Simulation summary

When the reaction [CH3O3S]* + Ru(tmm)(CO)3 → [CH3O3S]Ru(tmm)(CO)2* + CO (Ru(tmm)(CO)3 = tricarbonyl(trimethylenemethane)ruthenium) at a full inhibitor layer of methanesulfonic acid (bound by MeSO3H + NH2* → CH3SO3* + NH3; 3.4 per nm²), less one molecule per cell, on a-Si3N4 surface bearing 4.3 NH2 groups and 4.3 NH groups per nm² (10 Pa gas pressure, 1.16 nm² cell) is calculated with transition-state theory on ωB97M-V//r2SCAN+rVV10 (remark: not checked against measurements; an unconfirmed saddle; its edge-sharing tetrahedra may be unusually reactive; one patch of a glass that a learned potential made; the slab has a lower form; with estimated vibrations), the log10(net TOF / s⁻¹) at 150 °C, without competing reactions is -13.8, the log10(net TOF / s⁻¹) at 250 °C, without competing reactions is -11.2 and the log10(net TOF / s⁻¹) at 350 °C, without competing reactions is -9.4.

When the reaction O-H* + MoF6 → O-MoF5* + HF at a full inhibitor layer of bis(dimethylamino)dimethylsilane (bound by SiMe2(NMe2)2 + H* → SiC4H12N* + C2H7N; 1.8 per nm²) on amorphous Al2O3 with 7.2 OH per nm² (1.11 nm² cell, gas at 10 Pa) is calculated with transition-state theory on optB88-vdW//r2SCAN+rVV10 (remark: not checked against measurements; from a constrained structure, not a true saddle; one patch of a glass that a learned potential made; the slab has a lower form; the top may be a constrained point on the way into the layer; with estimated vibrations), the log10(net TOF / s⁻¹) at 250 °C, without competing reactions is 0.0, the log10(net TOF / s⁻¹) at 400 °C, without competing reactions is -0.1 and the log10(net TOF / s⁻¹) at 550 °C, without competing reactions is -0.2.

We ran transition-state theory on ωB97M-V//r2SCAN+rVV10 on the reaction O-H* + SiH3(NiPr2) → O-SiH2(NiPr2)* + H2 (SiH3(NiPr2) = (diisopropylamino)silane) on a-SiO2 with an OH site density of 4.1 sites/nm² (10 Pa gas pressure, 1.45 nm² cell) (remark: r2SCAN+rVV10 missed its lab check on sticking probabilities; one patch of a glass that a learned potential made; the adsorbed and transition states count from slightly different forms of the surface; the slab has a lower form; with estimated vibrations) and found that its log10(net TOF / s⁻¹) at 150 °C, without competing reactions is -11.5, its log10(net TOF / s⁻¹) at 250 °C, without competing reactions is -9.9, its log10(net TOF / s⁻¹) at 350 °C, without competing reactions is -8.7 and its log10(net TOF / s⁻¹) at 450 °C, without competing reactions is -7.9.

We ran transition-state theory on optB88-vdW//r2SCAN+rVV10 on the reaction [C4H12NSi]* + Mo(NtBu)2(NMe2)2 → NMe2* + [C4H12NSi]Mo(NtBu)2(NMe2)* (Mo(NtBu)2(NMe2)2 = bis(tert-butylimido)bis(dimethylamido)molybdenum) at a full inhibitor layer of bis(dimethylamino)dimethylsilane (bound by SiMe2(NMe2)2 → SiC4H12N* + C2H6N*; 1.3 per nm²) on clean W(110) surface (10 Pa gas pressure, 1.48 nm² cell) (remark: not checked against measurements; a higher saddle may lie on the way; with estimated vibrations) and found that its log10(net TOF / s⁻¹) at 150 °C, without competing reactions is -36.1, its log10(net TOF / s⁻¹) at 250 °C, without competing reactions is -30.5 and its log10(net TOF / s⁻¹) at 350 °C, without competing reactions is -26.6.

We ran transition-state theory on optB88-vdW//r2SCAN+rVV10 on the reaction Hf(NMe2)4 → C8H23HfN4* + H* (by C-H scission, on the surface's metal atoms; Hf(NMe2)4 = tetrakis(dimethylamido)hafnium) on O-precovered Ru(0001) (θ = 0.25 ML, hcp hollows, 2×2 structure) (10 Pa gas pressure, 1.01 nm² cell) (remark: r2SCAN+rVV10 missed its lab check on sticking probabilities; assumes that the H is carried off; crowded by its periodic images; with estimated vibrations) and found that its log10(net TOF / s⁻¹) at 150 °C, without competing reactions is 4.1, its log10(net TOF / s⁻¹) at 250 °C, without competing reactions is 4.1, its log10(net TOF / s⁻¹) at 350 °C, without competing reactions is 4.0 and its log10(net TOF / s⁻¹) at 450 °C, without competing reactions is 4.0.

We ran transition-state theory on optB88-vdW//r2SCAN+rVV10 on the reaction [C6H6N]* + HfCp(NMe2)3 → NMe2* + [C6H6N]Hf(C5H5)(NMe2)2 (HfCp(NMe2)3 = (cyclopentadienyl)tris(dimethylamido)hafnium) at a full inhibitor layer of aniline (bound by aniline → C6H6N* + ½ H2; 5.4 per nm²), less one molecule per cell, on clean Cu(111) surface (10 Pa gas pressure, 1.48 nm² cell) (remark: not checked against measurements; a higher saddle may lie on the way; a surface atom is drawn up, over an unknown barrier; an inhibitor lifts off the surface, over an unknown barrier; from a constrained structure, not a true saddle; the true top may be higher; with estimated vibrations) and found that its log10(net TOF / s⁻¹) at 150 °C, without competing reactions is -23.8, its log10(net TOF / s⁻¹) at 250 °C, without competing reactions is -19.7 and its log10(net TOF / s⁻¹) at 350 °C, without competing reactions is -16.9.

When the reaction O-H* + RuO4 → O-RuO3(OH)* on a-TiO2 with an OH site density of 4.1 sites/nm² (10 Pa gas pressure, 1.46 nm² cell) is calculated with transition-state theory on ωB97M-V//r2SCAN+rVV10 (remark: r2SCAN+rVV10 missed its lab check on sticking probabilities; its electronic state is in doubt; one patch of a glass that a learned potential made; the product can fall back, so it assumes a further step that takes 1 s), the log10(net TOF / s⁻¹) at 150 °C, without competing reactions is -19.2, the log10(net TOF / s⁻¹) at 250 °C, without competing reactions is -18.2, the log10(net TOF / s⁻¹) at 350 °C, without competing reactions is -17.5 and the log10(net TOF / s⁻¹) at 450 °C, without competing reactions is -16.9.

When the reaction MoCl5 → MoCl4* + Cl* at a full inhibitor layer of imidazole (bound by imidazole → C3H3N2* + ½ H2; 5.9 per nm²) on clean Mo(110) surface (10 Pa gas pressure, 1.54 nm² cell) is calculated with transition-state theory on rev-vdW-DF2//r2SCAN+rVV10 (remark: not checked against measurements; each molecule is taken to wait as the bound ion; the adsorbed precursor is ionized, so this holds only at about one per cell; the product can fall back, so it assumes a further step that takes 1 s; with estimated vibrations), the log10(net TOF / s⁻¹) at 250 °C, without competing reactions is -5.7, the log10(net TOF / s⁻¹) at 400 °C, without competing reactions is -4.6 and the log10(net TOF / s⁻¹) at 550 °C, without competing reactions is -4.0.

We ran transition-state theory on r2SCAN+rVV10 on the reaction O-H* + Hf(NMe2)4 → O-Hf(NMe2)3* + HNMe2 (Hf(NMe2)4 = tetrakis(dimethylamido)hafnium) at a full inhibitor layer of butylamine (bound by BuNH2 + OH* → C4H10N* + H2O; 4.2 per nm²) on a-HfO2 with an OH site density of 6.7 sites/nm² (10 Pa gas pressure, 1.19 nm² cell) (remark: not checked against measurements; a surface atom is drawn up, over an unknown barrier; an unconfirmed saddle; one patch of a glass that a learned potential made; with estimated vibrations) and found that its log10(net TOF / s⁻¹) at 150 °C, without competing reactions is -25.9, its log10(net TOF / s⁻¹) at 250 °C, without competing reactions is -22.0 and its log10(net TOF / s⁻¹) at 350 °C, without competing reactions is -19.3.

We ran transition-state theory on ωB97M-V//r2SCAN+rVV10 on the reaction O-H* + MoO2Cl2 → O-MoOCl2(OH)* on hydroxylated monoclinic ZrO2(-111), with 4.5 bridging OH per nm² (1.33 nm² cell, gas at 10 Pa) (remark: r2SCAN+rVV10 missed its lab check on sticking probabilities; includes a rearrangement of the surface; the product can fall back, so it assumes a further step that takes 1 s; with estimated vibrations) and found that its log10(net TOF / s⁻¹) at 150 °C, without competing reactions is -4.4, its log10(net TOF / s⁻¹) at 250 °C, without competing reactions is -1.5, its log10(net TOF / s⁻¹) at 350 °C, without competing reactions is -1.2 and its log10(net TOF / s⁻¹) at 450 °C, without competing reactions is -1.1.

When the reaction Mo(C6H6)2 → C12H11Mo* + H* (by C-H scission, on the surface's metal atoms) at a full inhibitor layer of butanethiol (bound by BuSH → C4H9S* + ½ H2; 5.6 per nm²), less one molecule per cell, on clean (100)-oriented TiN surface (10 Pa gas pressure, 1.78 nm² cell) is calculated with transition-state theory on rev-vdW-DF2//r2SCAN+rVV10 (remark: not checked against measurements; a spectator ligand has slipped on or left its metal; a structure isn't fully relaxed; assumes that the H is carried off; no saddle was found; other bonds change too; the inhibitors move aside, over an unknown barrier; the products lie above the transition state; the reference layer relaxed to a lower form; with estimated vibrations), the log10(net TOF / s⁻¹) at 150 °C, without competing reactions is -38.3, the log10(net TOF / s⁻¹) at 250 °C, without competing reactions is -31.0 and the log10(net TOF / s⁻¹) at 350 °C, without competing reactions is -26.0.